| Compound | Space group | System | Method | Remark | Result |
|---|---|---|---|---|---|
| additional molybdenum atom in the amorphous GeSe2 matrix | - | q = +3, midgap Fermi level, mean over the most stable site in each supercell | DD-PBE0 on r²SCAN geometries | not checked against measurements; a learned potential made the glass; the guest binds to a flaw of the glass in some cells; the glass settled further in some cells | solution energy (against a free Mo atom) -3.24 eV |
| additional iridium atom in the amorphous WSi2 matrix | - | largest interstitial voids as initial sites, relaxed, arithmetic mean over sites | PBEsol on r²SCAN geometries | not checked against measurements; a learned potential made the glass | solution energy (against bulk Ir) -1.43 eV |
| Y interstitial in carbon-doped oxide (SiCOH) with CH3:Si = 2:3 | - | q = +2, midgap Fermi level, mean over the most stable site in each supercell | r2SCAN | not checked against measurements; the glass is a bond-switching model | solution energy (against bulk Y) 0.87 eV; solution energy (against a free Y atom) -3.24 eV |
| P-doped silica glass (PSG, atomic P/Si = 1/8, Si32P4O74 supercell) | - | one Ne atom, deepest energy well in a single cell, centered 3.08 Å from the closest atom of the undisturbed matrix, with a closest contact of 3.09 Å between Ne and O | r²SCAN on r²SCAN+rVV10 geometries | not checked against measurements; the glass is a bond-switching model | solution energy (from the free gas, negative if bound) -0.06 eV |
| additional tungsten atom in the amorphous W4N matrix | - | largest interstitial voids as initial sites, relaxed, arithmetic mean over sites | RPBE on r²SCAN geometries | not checked against measurements; a learned potential made the glass | solution energy (against bulk W) 1.65 eV |
| one extra Zn atom in phosphosilicate glass whose P:Si atomic ratio is 1:8 | - | q = +1, midgap Fermi level, mean over the most stable site in each supercell | PBEsol on r²SCAN geometries | not checked against measurements; the glass is a bond-switching model | solution energy (against bulk Zn) 1.85 eV; solution energy (against a free Zn atom) 0.27 eV |
| cubic CoSi2 | Fm-3m | Ag interstitial | PBEsol on r²SCAN geometries | not checked against measurements; it pushes an atom of Co off its site | solution energy (against bulk Ag) 2.07 eV |
| extra gallium atom in organosilicate glass (SiCOH) with one methyl group per three Si | - | q = +2, midgap Fermi level, mean over the most stable site in each supercell | DD-PBE0 on r²SCAN geometries | not checked against measurements; the glass is a bond-switching model | solution energy (against a free Ga atom) 0.91 eV |
| an extra Ru atom in amorphous AlN | - | charge 0, mean over cells' lowest sites | r2SCAN | not checked against measurements; a learned potential made the glass | solution energy (against bulk Ru) 2.79 eV; solution energy (against a free Ru atom) -3.49 eV |
| a-SiCN:H (21 at.% H, Si46N32C26H28) | - | one Ne atom, deepest energy well in a single cell, centered 2.21 Å from the closest atom of the undisturbed matrix, with a closest contact of 2.22 Å between Ne and H | r²SCAN+rVV10 | not checked against measurements; the glass is a bond-switching model | solution energy (from the free gas, negative if bound) -0.13 eV; zero-point correction to the solution energy 0.02 eV |
| Mo3Al | Pm-3n | Cl trapped at a vacancy of Mo, Cl next to 3 Al and 6 Mo, including the vacancy's formation, Cl taken from HCl with release of H2, removed Mo referred to the pure element | r²SCAN+rVV10 on rescaled r²SCAN geometries | not checked against measurements | solution energy (without zero-point energy) 4.70 eV; solution energy (with zero-point energy from r2SCAN) 4.69 eV |
| amorphous SiO2 | - | one Ar atom, at one cell's lowest site, centred 3.12 Å from the nearest atom of the undisturbed glass, closest contact Ar to O 3.15 Å | PBE0-D3(BJ) on r²SCAN+rVV10 geometries | not checked against measurements; a learned potential made the glass | solution energy (from the free gas, negative if bound) -0.21 eV |
| CuAl2 | I4/mcm | Mg on Al's site | RPBE on r²SCAN geometries | not checked against measurements | solution energy (against bulk Mg and bulk Al) 0.16 eV |
| hexagonal Ti | P63/mmc | Si on a lattice site | optB86b-vdW on r²SCAN geometries | not checked against measurements | solution energy (against bulk Si) -1.51 eV |
| hexagonal TaSi2 | P6222 | Au interstitial | r2SCAN | not checked against measurements | solution energy (against bulk Au) 4.72 eV |
| additional phosphorus atom in the amorphous W2N matrix | - | largest interstitial voids as initial sites, relaxed, arithmetic mean over sites | r2SCAN | not checked against measurements; a learned potential made the glass; the glass settled further at some sites | solution energy (against bulk P) -0.80 eV |
| vitreous Si2N2O | - | one Ne atom, deepest energy well in a single cell, centered 2.73 Å from the closest atom of the undisturbed matrix, with a closest contact of 2.76 Å between Ne and N | r²SCAN+rVV10 | not checked against measurements; a learned potential made the glass | solution energy (from the free gas, negative if bound) -0.09 eV; zero-point correction to the solution energy 0.02 eV |
| additional silver atom in the amorphous Ti38B25N37 matrix | - | largest interstitial voids as initial sites, relaxed, arithmetic mean over sites | RPBE on r²SCAN geometries | not checked against measurements; a learned potential made the glass | solution energy (against bulk Ag) 2.03 eV |
| additional lithium atom in the amorphous Si4O5N2 matrix | - | q = +1, midgap Fermi level, mean over the most stable site in each supercell | DD-PBE0 on r²SCAN geometries | not checked against measurements; a learned potential made the glass | solution energy (against a free Li atom) -3.15 eV |
| extra copper atom in organosilicate glass (SiCOH) with one methyl group per three Si | - | q = 0, average of the lowest-energy sites of the cells | HSE06 on r²SCAN geometries | not checked against measurements; the glass is a bond-switching model | solution energy (against a free Cu atom) 0.16 eV |
| additional yttrium atom in the amorphous Si3N4 matrix | - | q = 0, average of the lowest-energy sites of the cells | r2SCAN | not checked against measurements; a learned potential made the glass; the guest binds to a flaw of the glass in some cells; an electronic state is unsure; charge or spin leaves the guest in some cells | solution energy (against bulk Y) -1.21 eV; solution energy (against a free Y atom) -5.32 eV |
| orthorhombic IrSi | Pnma | H interstitial, most stable site with zero-point energy, H next to 3 Ir and 2 Si, H taken from H2 gas | r2SCAN | not checked against measurements | solution energy (with zero-point energy) 0.63 eV |
| additional molybdenum atom in the amorphous HfSiO4 matrix | - | q = +1, midgap Fermi level, mean over the most stable site in each supercell | DD-PBE0 on r²SCAN geometries | not checked against measurements; a learned potential made the glass | solution energy (against a free Mo atom) -3.11 eV |
| organosilicate glass (SiCOH) with two methyl groups to three Si (modelled as Si27C18O45H54) | - | one Kr atom, at one cell's lowest site, centred 2.64 Å from the nearest atom of the undisturbed glass, closest contact Kr to H 2.87 Å | r²SCAN on r²SCAN+rVV10 geometries | not checked against measurements; the glass is a bond-switching model | solution energy (from the free gas, negative if bound) 0.07 eV |